First-principles data

| Crystal | Symmetry | Case | Theory | Remark | Result |
|---|---|---|---|---|---|
| methylated amorphous SiO₂ with 2.8 × 10¹⁴ Si-CH₃/cm² and 1.4 × 10¹⁴ OH/cm² (SiOCH model) | - | reaction [C4H11NSi]H* + RuO4 → [C4H11NSi]ORuO2(OH)* at a full inhibitor layer of bis(dimethylamino)dimethylsilane (bound by SiMe2(NMe2)2 + H* → SiC4H12N* + C2H7N; 0.7 per nm²), 1.45 nm² cell, gas at 10 Pa | transition-state theory on rev-vdW-DF2//r²SCAN+rVV10 | not checked against measurements; one patch of a glass that a learned potential made; the slab may have a lower form; with estimated vibrations | Arrhenius activation energy for reaction from the adsorbed state (250 °C) 0.14 eV; log10 k_fwd (k_fwd in s⁻¹, adsorbed reactant) at 250 °C 11.2; log10 of the reverse rate constant in s⁻¹ at 250 °C 5.3; log10 of the one-way (forward) rate per site in s⁻¹ at 250 °C, with no reverse reaction 2.8 |
| diamond cubic Si | No. 227 | pair made of C at an interstitial site and Pt at a substitutional site, charge +1, spin 1/2, about Cs symmetry, nucleus: C with 3 Si at 1.81 to 1.84 Å, part of the defect and with the most spin | r²SCAN on HSE06 geometries | - | net unpaired spin inside the atomic Voronoi polyhedron 0.552 electrons |
| amorphous HfO₂ with 6.7 F/nm² | - | reaction HfH* + 3 F* → Hf vacancy + HfHF3(g) at a top Hf atom (originally bonded to 5 F and 1 O), 1.19 nm² cell | HSE06-D3(BJ)//r²SCAN+rVV10 | not checked against measurements; one patch of a glass that a learned potential made; the surface is metastable, as it has a lower form | energy to desorb the etch product 4.05 eV |
| clean Ru(0001) | - | reaction HfCp(NMe2)3 → Hf(C5H5)(NMe2)2* + NMe2* (HfCp(NMe2)3 = (cyclopentadienyl)tris(dimethylamido)hafnium) at a full inhibitor layer of butylphosphonic acid (bound by BuPO3H2 → PC4H10O3* + ½ H2; 5.7 per nm²), 1.57 nm² cell | rev-vdW-DF2//r²SCAN+rVV10 | not checked against measurements; a surface atom is drawn up, over an unknown barrier; the reference layer relaxed to a lower form; the top may be a constrained point on the way into the layer | transition-state energy relative to the separated reactants 6.05 eV; shift of the transition-state energy by the inhibitor, inhibited less uninhibited surface, each at its best site 7.82 eV |
| the gas-phase ligand exchange Ru(Me-amd)2(CO)2 + SiH2Cl2 → Ru(Me-amd)Cl(CO)2 + SiH2ClN(C(CH3)(NCH3))(CH3) | - | Me-amd: N,N'-dimethylacetamidinate | ωB97M-V//ωB97X-D3(BJ) | not checked against measurements; the saddle lies below the separated products | ΔH‡(298 K) relative to separated reactants on the singlet surface 0.0 kJ/mol |
| bare Mo(110) | - | reaction tBuCOOH → C5H9O* + O* + H* (in which further bonds part too; tBuCOOH = pivalic acid), 1.12 nm² cell | rev-vdW-DF2//r²SCAN+rVV10 | r2SCAN+rVV10 missed its lab check on barriers | activation barrier from the adsorbed state 0.45 eV; transition-state energy relative to the separated reactants -1.42 eV |
| the reaction Al(acac)Cl2* → Al(acac)Cl* + Cl* on Al/Sc-terminated Al3Sc(111) | - | acac: acetylacetonate | harmonic transition-state theory on RPBE//rev-vdW-DF2 | - | log10(kf/s⁻¹) at 200 °C 9.2; log10(kf/s⁻¹) at 300 °C 9.8; log10(kf/s⁻¹) at 400 °C 10.3; base-10 logarithm of the per-site reverse rate constant in s⁻¹ at 300 °C and unit coverages 7.4; log10 of the reactive sticking probability at 300 °C -10.3 |
| low-density a-InGaZnO₄ model with ρ = 5.53 g·cm⁻³ | - | O atom (bonded to 1 In, 2 Ga and 1 Zn at 1.89 to 2.27 Å), defect-free, quenched sample 5 | r²SCAN with semicore states | such values missed their lab check; a learned potential made the glass | ¹⁷O quadrupolar coupling constant C_Q 2.99 MHz |
| near-interface V_O, SiO₂ on the polar faces of GaN | - | 0.7 Å into the amorphous SiO2 from interface 1, the Ga face, (0001), of GaN against SiO2, at a site bonded to 2 Ga + 1 Si | HSE06 | one site in one model; a metastable level; this method missed its lab check | thermodynamic charge-state transition energy (+1/0) measured from the valence band top of amorphous SiO₂ 2.54 eV; EC − Et (+1/0, a-SiO₂) 4.93 eV |
| the reaction SiF2I2* → SiFI2* + F* on Si-terminated Mo3Si(110) | - | - | optB88-vdW//rev-vdW-DF2 | the same calculation in rev-vdW-DF2 missed its lab check | ETS − EIS, with the adsorbed reactant as initial state 1.25 eV; transition-state energy relative to the gas-phase reactant -0.48 eV |
| Ga₂O₃ in the amorphous phase | - | Ga atom (bonded to 4 O; 3.47 Å from the defect) at an O vacancy (charge +2; the missing O was bonded to 2 Ga; nearest metals Ga at 2.4 Å, Ga at 2.7 Å, Ga at 3.0 Å, Ga at 3.3 Å and Ga at 3.5 Å) | HSE06 on r²SCAN geometries | such values missed their lab check; a learned potential made the glass | ⁷¹Ga C_Q -13.1 MHz |
| Al₂Sc | No. 227 | - | RPBE + defect scattering theory | not checked against measurements | residual resistivity per at.% excess Al in the dilute limit, with Al_Sc antisite defects 18.2 μΩ·cm; residual resistivity per at.% excess Sc in the dilute limit, with Sc_Al antisite defects 34.5 μΩ·cm |
| perovskite SrTiO₃ with 4 Sr replaced by Ca in a supercell of 8 formula units | - | one quasi-random cell, (001) film at 0% biaxial strain, space group Pm, pseudocubic axes a ≤ b | r²SCAN+rVV10 | not checked against measurements; for one orientation of the dopants | unit cell parameter a 3.868 Å; cell length b 3.868 Å; c lattice parameter 3.849 Å; volume per formula unit 57.57 Å³ |
| β-Si₃N₄ | No. 176 | Zr on the Si site, charge -1, spin 1/2, about Cs symmetry, nucleus: Si with 4 N at 1.67 to 1.74 Å, 3.25 Å from the atom with the most spin | HSE06 | the isotropic part lacks core polarization | A_iso(²⁹Si) -20.8 MHz; ²⁹Si anisotropic hyperfine parameter b (with A∥ = a + 2b) -1.37 MHz |
| the reaction AlH(Cp)* → AlH* + (Cp)* on Al-terminated RuAl(100) | - | - | harmonic transition-state theory on optB88-vdW//rev-vdW-DF2 | the same calculation in rev-vdW-DF2 missed its lab check on barriers; DFT didn't follow the whole path | log10(kf/s⁻¹) at 200 °C 9.2; log10(kf/s⁻¹) at 300 °C 9.8; log10(kf/s⁻¹) at 400 °C 10.2; base-10 logarithm of the per-site reverse rate constant in s⁻¹ at 300 °C and unit coverages 7.9 |
| free-standing (112)-oriented anatase TiO₂ film (I41/amd, 6 cation layers thick) | - | at -2% biaxial strain, bare | LDA on r²SCAN+rVV10 geometries | not checked against measurements | γ_surf (mean of both faces, relative to the equally strained crystal) 1.2 J/m^2; magnitude of the vacuum-level step across the film 0.00 eV |